Computed values

gas-phase reaction SnCl3(OtBu) → SnCl3(OH) + Me2C=CH2
functional: ωB97M-V//PBE0-D3(BJ)
remark: not checked against measurements
single-step enthalpy barrier at 298 K: 212.0 kJ mol⁻¹
activation Gibbs energy ΔG‡ at 298 K and 1 bar for a single step: 206 kJ mol⁻¹
activation Gibbs energy ΔG‡ at 500 K and 1 bar for a single step: 203 kJ mol⁻¹
activation Gibbs energy ΔG‡ at 700 K and 1 bar for a single step: 199 kJ mol⁻¹

the gas-phase silylation Al(CH3)2Cl + SiH2Cl2 → Al(SiHCl2)(CH3)Cl + CH4
functional: PW6B95-D3(BJ)//ωB97X-D3(BJ)
remark: not checked against measurements
ΔH‡ (298 K, singlet path, vs. separated reactants): 132.4 kJ mol⁻¹

gas-phase reaction Sn(tBu)(NMe2)3 + NH3 → Sn(tBu)(NH2)(NMe2)2 + HNMe2
functional: r2SCAN-D4//PBE0-D3(BJ)
remark: not checked against measurements; the barrier from the reactants' complex may be much higher
single-step enthalpy barrier at 298 K from separated reactants: 25.3 kJ mol⁻¹

gas-phase reaction In(nBu)Cl2 → InHCl2 + C4H8, C4H8: 1-butene
functional: PBE0-D3(BJ)
remark: not checked against measurements
single-step enthalpy barrier at 298 K: 185.3 kJ mol⁻¹
entropy of activation at 298 K and 1 bar (one step): -14 J/(mol K)